First-principles data

crystal, case, theory, remark, closest Ta-N separation at the solute atom [Å], closest Ta-Ti separation at the solute atom [Å], closest Ta-W separation at the solute atom [Å], Bader charge of solute Ta [e], Voronoi cell volume of the Ta solute [Å³]
Ta at the coincidence-site interface joining W(001) to TiN(001), "minimum-energy site, areal solute density 1/0.80 nm⁻², commensurate 8:9 surface cells, θ = 45°, ε(TiN) = -0.2%, -0.2%", r2SCAN meta-GGA, "an idealized interface, with no sites tried inside the TiN", 2.41, 2.62, 2.75, 0.73, 15.9